Calculated properties

With HSE06, we obtain for a Si atom (bonded to 3 O at 1.62 to 1.64 Å and 1 Si at 2.54 Å; 1.4 Å from the defect's centre; 2.2 Å into the amorphous SiO2 from the interface) at an O vacancy (charge 0; 0.9 Å into the amorphous SiO2 from the interface) in a stack of SiO2-on-silicon system with (110) substrate orientation (remark: one small model of the interface) a ground-state IAO charge of Si of 1.48 e. Calculations on a Si atom (bonded to 2 O at 1.55 Å and 1 C at 1.78 Å; 2.4 Å from the defect's centre; 1.2 Å into the amorphous SiO2 from the interface) at interstitial C (charge +2; 0.9 Å into the 4H-SiC from the interface) in a stack of SiO2 on (1-100) 4H-SiC with HSE06 (remark: one small model of the interface; includes a wider rearrangement of the stack; atoms move off their sites) yield a ground-state IAO charge of Si of 1.67 e.